amorphous mixed oxide of indium, gallium and zinc in the atomic proportions 5:1:3, O atom (neighbours Ga at 1.83 Å (which has 4 O), Zn at 1.96 Å (4 O), In at 2.19 Å (6 O), In at 2.40 Å (6 O)), defect-free, quenched sample 1, 1 eV broadening, energy scale calibrated to ZnO's measured peak; r²SCAN with half a core hole (remark: not checked against measurements; a learned potential made the glass); oxygen K-edge photoabsorption cross section at peak 1 of 3: 1.10 Mb; σ$_{peak}$ (O K-edge, 2nd of 3 peaks): 1.02 Mb; O K-edge NEXAFS cross section at the 3rd of 3 maxima: 0.90 Mb
InGaZnO$_4$ in a low-density amorphous state at 4.75 g/cm³, O atom (neighbours Zn at 1.92 Å (which has 4 O), In at 2.00 Å (4 O), In at 2.08 Å (5 O); 2.39 Å from the defect) at an O vacancy (charge +2; the missing O was bonded to 3 In; nearest metals In at 2.4 Å, In at 2.6 Å, In at 2.9 Å, Zn at 3.1 Å and In at 4.0 Å), 1 eV broadening, energy scale calibrated to ZnO's measured peak; r²SCAN with half a core hole (remark: not checked against measurements; a learned potential made the glass); oxygen K-edge photoabsorption cross section at peak 1 of 2: 1.12 Mb; σ$_{peak}$ (O K-edge, 2nd of 2 peaks): 0.53 Mb
amorphous mixed oxide of indium, gallium and zinc in the atomic proportions 2:2:1, O atom (neighbours Ga at 1.92 Å (which has 5 O), In at 2.05 Å (5 O), In at 2.12 Å (6 O)), defect-free, quenched sample 4, 1 eV broadening, energy scale calibrated to ZnO's measured peak; LAK with a full core hole on r²SCAN geometries (remark: not checked against measurements; a learned potential made the glass); oxygen K-edge photoabsorption cross section at peak 1 of 4: 1.09 Mb; σ$_{peak}$ (O K-edge, 2nd of 4 peaks): 0.69 Mb; O K-edge NEXAFS cross section at the 3rd of 4 maxima: 0.67 Mb; maximum cross-section of the 4th of 4 peaks in the O K-edge absorption spectrum: 0.38 Mb
amorphous mixed oxide of indium, gallium and zinc in the atomic proportions 4:2:3, O atom (of a hydroxyl; neighbours Zn at 2.09 Å (which has 5 O), In at 2.18 Å (6 O), In at 2.34 Å (6 O); H at 0.994 Å; 0.99 Å from the defect) at interstitial H (charge +1; as a hydroxyl; nearest metals Zn at 2.3 Å, In at 2.6 Å, In at 2.6 Å, Zn at 2.6 Å and In at 3.0 Å), 1 eV broadening, energy scale calibrated to ZnO's measured peak; r²SCAN with half a core hole (remark: not checked against measurements; a learned potential made the glass; the structure isn't a minimum in HSE06; includes a lasting rearrangement of the glass); oxygen K-edge photoabsorption cross section at peak 1 of 2: 0.85 Mb; σ$_{peak}$ (O K-edge, 2nd of 2 peaks): 1.19 Mb